First-principles data

Boltzmann equation in r2SCAN, with Na's mass set to 92 gives NaGe2N3 (Cmc21) (temperature: 300, mass of: Na, mass: 92.0) a relative coherence contribution to the lattice thermal conductivity at 300 K (BTE, r2SCAN, one element's mass changed) of 1.31 %, a relative weight of four-phonon processes in the scattering of heat-conducting phonons at 300 K after changing the mass of one atomic species (r2SCAN Boltzmann transport) of 7.6 %, a Λ50 at 300 K (phonon BTE, r2SCAN, mass of one element changed) of 308.7 nm, a κph,a (300 K, r2SCAN BTE, modified mass for one atomic species) of 15.39 W/m·K, a κL along b at 300 K (r2SCAN, phonon BTE, modified mass for one element) of 17.02 W/m·K and a κph ∥ c (300 K, phonon BTE, DFT-r2SCAN, modified mass for one element) of 18.37 W/m·K. r2SCAN+rVV10 predicts that Ga4SnSb2Se (I-42m) has a κ_lat along the a axis at 300 K from the phonon Boltzmann equation in r2SCAN of 11.65 W/m·K, a lattice contribution to the thermal conductivity along b at 300 K (Boltzmann transport, r2SCAN meta-GGA) of 11.65 W/m·K, a lattice contribution to the c-axis thermal conductivity at 300 K from Boltzmann transport theory at the r2SCAN level of 9.62 W/m·K, a r2SCAN BTE mean free path Λ50 at 50% thermal conductivity accumulation at 300 K of 152.2 nm, an average lattice thermal conductivity κL at 300 K without isotope scattering (Boltzmann transport equation, r2SCAN) of 11.17 W/m·K and a four-phonon contribution to the total scattering rate of heat-carrying phonons at 300 K (dispersion-corrected r2SCAN) of 12.8 %. HSE06 gives Ga2SeS (P-3m1) a theoretical band gap of 2.14 eV. Boltzmann equation in r2SCAN+U gives Cs4V2O7 (C2/m) a mean fractional linewidth ⟨Γ/ω⟩ at T = 300 K from the r2SCAN+U phonon Boltzmann equation of 57.5 %. r2SCAN gives Hf2ZnC (P63/mmc) a formation energy of -0.61 eV/atom. r2SCAN predicts that the (110) surface of Pd3Al2 (I4/mmm) has a surface energy γ of 1.44 J m⁻². r2SCAN+rVV10 predicts that the (110) surface of Sb3TeSe3 (I-43m) has an E_vac − EF of 4.08 eV. r2SCAN gives BaBe13 (Fm-3c) a highest zone-centre vibrational wavenumber excluding the longitudinal-optical (LO) shift of 665 cm^-1, a lowest optic-mode frequency ω_opt,min of 128 cm^-1 and an RMS phonon frequency of 460 cm^-1.